First-principles data

formula, symmetry, system, functional, remark, result, experimental value
orthorhombic KNaAu, No. 69, -, r²SCAN, -, room-temperature resistivity 13.6 μΩ-cm, -
Nb2BTe2, P-3m1, "wavelength: 633, thickness: 10", r²SCAN, -, chroma 7; solar absorptance of a flat surface 55 %; light transmittance τv of a layer of thickness 10 nm under daylight illumination 28 %; width of the photon-energy range with indefinite permittivity 0.00 eV; polarization contrast in reflectance at 633 nm 4 points, -
rhombohedral GaSiSe, No. 166, -, "a calculation of effective masses (r2SCAN on HSE06+D3's structure, without spin-orbit coupling)", -, mh* along the lightest direction 0.11 m0; hole effective mass in the heaviest direction 1.04 m0; vertical energy spacing from the valence band edge to the next band below 0.68 eV; smallest vertical gap to the next band up among states near the conduction band edge 0.26 eV; closest approach in energy of the top valence band to the next lower band around the VBM 0.58 eV, -
orthorhombic InHBr2, No. 71, -, r²SCAN, -, formation enthalpy -0.61 eV atom⁻¹, -
PdSO4, C2/c, -, r²SCAN, -, formation enthalpy -1.06 eV atom⁻¹, -
orthorhombic iodine chloride, No. 62, -, r2SCAN+D4, -, formation enthalpy -0.22 eV atom⁻¹, "ICl (α, P21/c): formation enthalpy = -8.44 kcal/mol (298 K)"
tetragonal Sr3AlHO4, No. 140, -, HSE, -, theoretical energy band gap 6.05 eV, -
tetragonal Ba2WO5, No. 99, -, "at 0 K, r2SCAN", -, largest clamped electro-optic coefficient 12.59 pm/V; max. n³r^S 95.2 pm/V; best-direction ratio of clamped n³r to the dielectric constant along the field 4.11 pm/V, -
monoclinic ZrC2N2S3, No. 12, -, "a learned potential, which relaxed it where DFT didn't", -, "MLIP-relaxed volume 21.35 Å^3/atom; formation energy (MLIP relaxation, no DFT) -0.309 eV atom⁻¹; energy above the convex hull after relaxation with a machine-learned potential alone 414 meV per atom", -
tetragonal MgIn2Te, No. 139, -, GGA-PBEsol, -, volume 27.4 Å^3/atom, -
LiNbPtZn, F-43m, -, r²SCAN, without LO-TO splitting, top zone-centre optical mode 409 cm^-1, -
B2 ScMg, No. 221, -, r²SCAN, -, volume 23.3 Å^3/atom, -